Simulation summary

DFT (r2SCAN) run on aluminum antimonate in #109 finished: highest hole effective mass in any crystal direction = 1.92 m₀, energy separation between the highest and second-highest valence bands at the VBM k-point = 0.69 eV, minimum CB to CB+1 separation ΔE_min around the CBM = 2.35 eV, minimum splitting between the top two valence bands near the VBM = 0.61 eV
DFT (r2SCAN) run on NaZn4P3 in #166 finished: highest hole effective mass in any crystal direction = 2.43 m₀, energy separation between the highest and second-highest valence bands at the VBM k-point = 0.00 eV, minimum CB to CB+1 separation ΔE_min around the CBM = 0.93 eV, minimum splitting between the top two valence bands near the VBM = 0.00 eV, n-type Fermi surface complexity factor Nv*K* = 12.2
a calculation of effective masses (r2SCAN on HSE06's structure, without spin-orbit coupling) run on ordered AlGe0.5Si0.5S in #11 (remark: or more) finished: highest hole effective mass in any crystal direction = 50 m₀
DFT (r2SCAN) run on Li3YN2 in #164 finished: highest hole effective mass in any crystal direction = 2.44 m₀, energy separation between the highest and second-highest valence bands at the VBM k-point = 0.09 eV, minimum CB to CB+1 separation ΔE_min around the CBM = 3.69 eV, minimum splitting between the top two valence bands near the VBM = 0.00 eV, splitting between the spin-up and spin-down conduction band minima = 0.00 eV, energy separation between the VBM and the opposite-spin valence band edge = 0.00 eV
r2SCAN+rVV10 run on YInTeSe in #160 finished: highest hole effective mass in any crystal direction = 0.30 m₀, energy separation between the highest and second-highest valence bands at the VBM k-point = 1.47 eV, minimum CB to CB+1 separation ΔE_min around the CBM = 0.36 eV, minimum splitting between the top two valence bands near the VBM = 1.37 eV, n-type Fermi surface complexity factor Nv*K* = 6.0
DFT (r2SCAN) run on Na2Ti(BO3)2 in #148 finished: highest hole effective mass in any crystal direction = 16.53 m₀, energy separation between the highest and second-highest valence bands at the VBM k-point = 0.28 eV, minimum CB to CB+1 separation ΔE_min around the CBM = 0.22 eV, minimum splitting between the top two valence bands near the VBM = 0.00 eV
r2SCAN+rVV10 run on Ga2GeS4 in #3 finished: highest hole effective mass in any crystal direction = 1.54 m₀, energy separation between the highest and second-highest valence bands at the VBM k-point = 1.45 eV, minimum CB to CB+1 separation ΔE_min around the CBM = 0.46 eV, min[E_VB1(k) − E_VB2(k)] for the top two valence bands near the VBM = 1.11 eV
r2SCAN+rVV10 run on RaAg2GeSe4 in #23 finished: highest hole effective mass in any crystal direction = 0.58 m₀, energy separation between the highest and second-highest valence bands at the VBM k-point = 1.59 eV, minimum CB to CB+1 separation ΔE_min around the CBM = 1.75 eV, minimum splitting between the top two valence bands near the VBM = 1.49 eV, highest conduction- or valence-band effective mass m* in any direction = 0.58 m₀
r2SCAN+rVV10 run on Ag2HgSI2 in #36 finished: highest hole effective mass in any crystal direction = 2.19 m₀, energy separation between the highest and second-highest valence bands at the VBM k-point = 0.13 eV, minimum CB to CB+1 separation ΔE_min around the CBM = 1.00 eV, minimum splitting between the top two valence bands near the VBM = 0.04 eV
r2SCAN+rVV10 run on Cd3SnP2S2 in Pmc21 finished: highest hole effective mass in any crystal direction = 16.4 m₀, energy separation between the highest and second-highest valence bands at the VBM k-point = 0.21 eV, minimum CB to CB+1 separation ΔE_min around the CBM = 0.48 eV, minimum splitting between the top two valence bands near the VBM = 0.16 eV, mean effective mass m* of the heavier charge carrier = 0.53 m₀
DFT (r2SCAN) run on BiCdO2I in #107 (remark: or more) finished: highest hole effective mass in any crystal direction = 50 m₀
DFT (r2SCAN) run on CdI2-type magnesium iodide in #164 finished: highest hole effective mass in any crystal direction = 2.89 m₀, energy separation between the highest and second-highest valence bands at the VBM k-point = 0.09 eV, minimum CB to CB+1 separation ΔE_min around the CBM = 1.37 eV, minimum splitting between the top two valence bands near the VBM = 0.00 eV, ⟨mh*⟩ parallel to the layers (r²SCAN) = 2.89 m₀
r2SCAN+rVV10 run on potassium cyanamide in #12 (remark: or more) finished: highest hole effective mass in any crystal direction = 50 m₀
DFT (r2SCAN) run on Cs2Tl2V2O7 in #164 finished: highest hole effective mass in any crystal direction = 1.66 m₀, energy separation between the highest and second-highest valence bands at the VBM k-point = 0.76 eV, minimum CB to CB+1 separation ΔE_min around the CBM = 0.00 eV, minimum splitting between the top two valence bands near the VBM = 0.67 eV
a calculation of effective masses (r2SCAN on HSE06's structure, without spin-orbit coupling) run on Mg6SbAsN2 in #123 finished: highest hole effective mass in any crystal direction = 0.82 m₀, energy separation between the highest and second-highest valence bands at the VBM k-point = 0.00 eV, minimum splitting between the top two valence bands near the VBM = 0.00 eV, average effective mass of the heavier carrier (r2SCAN) = 0.44 m₀
r2SCAN+rVV10 run on LaHI2 in #160 finished: highest hole effective mass in any crystal direction = 2.14 m₀, energy separation between the highest and second-highest valence bands at the VBM k-point = 0.40 eV, minimum CB to CB+1 separation ΔE_min around the CBM = 0.33 eV, minimum splitting between the top two valence bands near the VBM = 0.30 eV, splitting between the spin-up and spin-down conduction band minima = 0.00 eV, energy separation between the VBM and the opposite-spin valence band edge = 0.00 eV